amorphous indium gallium zinc oxide with an atomic ratio of In:Ga:Zn = 2:1:2, O atom (bonded to 1 Ga and 2 Zn; to 1 In, 1 Ga and 1 Zn without the defect; 3.29 Å from the defect) at interstitial H (charge -1; as a hydroxyl; nearest metals Zn at 2.4 Å, In at 2.5 Å, Zn at 2.7 Å, In at 2.9 Å and In at 3.0 Å) by r2SCAN meta-GGA (remark: such values missed their lab check; a learned potential made the glass; it may ionize in a larger cell; metals trap two of the electrons, and in HSE06 such forms are almost never as stable as charge +1) => NQCC C_Q for ¹⁷O 5.02 MHz, quadrupolar asymmetry parameter η_Q 0.24
amorphous In-Ga-Zn oxide (In:Ga:Zn = 2:1:3), O atom (bonded to 1 Ga and 3 Zn at 1.90 to 2.02 Å), defect-free, quenched sample 5 by LAK on r²SCAN geometries (remark: such values missed their lab check; a learned potential made the glass; the sign means little, as η is near 1) => NQCC C_Q for ¹⁷O -1.94 MHz
amorphous indium gallium oxide with an atomic In:Ga ratio of 1:1, O atom (bonded to 1 In and 2 Ga; 2.54 Å from the defect) at an O vacancy (charge +2; the missing O was bonded to 3 In and 1 Ga; nearest metals In at 2.1 Å, Ga at 2.2 Å, In at 2.3 Å, In at 2.6 Å and Ga at 3.4 Å) by r2SCAN meta-GGA (remark: such values missed their lab check; a learned potential made the glass) => NQCC C_Q for ¹⁷O 5.65 MHz, quadrupolar asymmetry parameter η_Q 0.12
amorphous indium gallium oxide with an atomic In:Ga ratio of 3:1, O atom (bonded to 4 In; 2.34 Å from the defect) at interstitial H (charge -1; as H on metal; nearest metals In at 1.8 Å, In at 1.9 Å, In at 2.9 Å, In at 3.2 Å and In at 3.3 Å) by HSE06 on r²SCAN geometries (remark: such values missed their lab check; a learned potential made the glass; usually not the lowest form at this charge) => NQCC C_Q for ¹⁷O 3.74 MHz